Formula	Case	Theory	Remark	Result
amorphous Ta2O5	reaction Ta-O + HF → Ta-F + H-O of one molecule with one Ta-O bond, at one 1.84 Å bond picked as typical, with the attacked Ta bonded to 6 O, and the leaving O to 2 Ta at an angle of 145° to the bond, before the molecule comes	r2SCAN+rVV10	a learned potential made the glass	q_Bader(attacked Ta) 2.94 e; AIM charge on the departing oxygen atom -1.14 e
Ta₃N₅ glass	reaction Ta-N + H2O → Ta-OH + H-N of one molecule with one Ta-N bond, at one 2.09 Å bond picked as typical, with the attacked Ta bonded to 5 N, and the leaving N to 4 Ta at angles of 97°, 99° and 148° to the bond, in the product	r2SCAN+rVV10	a learned potential made the glass; other bonds change too; the attacked bond doesn't fully break	q_Bader(attacked Ta) 2.61 e; AIM charge on the departing nitrogen atom -1.63 e; Bader charge on the O atom of the molecule -1.31 e; Bader charge of the transferred hydrogen 0.48 e